WMo3O12 (Pm, No. 6), +1.5% biaxial strain in the (001) plane
functional: HSE06@PBE
computed min. direct gap: 4.122 eV

GeSi3O8 (C2, No. 5), at 16 GPa
functional: DFT-LDA
computed min. direct gap: 4.622 eV

CuAu-ordered GaAlAs2 (P-4m2, No. 115)
functional: HSEsol
computed min. direct gap: 2.015 eV

Zn2SeTe (P3m1, No. 156), +4.5% shear strain between [1-100] and [0001]
functional: HSE06@PBE
computed min. direct gap: 1.337 eV
experimental value: unstrained ZnSe0.5Te0.5 (alloy, F-43m): band gap 2.3 eV

Al3AsSb2 (Imm2, No. 44)
functional: HSEsol
computed min. direct gap: 1.733 eV

HfSiO4 (Cmmm)
functional: AM05
computed min. direct gap: 1.704 eV

calcite-type ZnCO3, at 20 GPa
functional: GW (G₀W₀@PBE)
computed min. direct gap: 7.426 eV

Ge3SiO8 (P2, No. 3), +1.5% uniaxial strain along [100]
functional: GGA-PBE
computed min. direct gap: 2.140 eV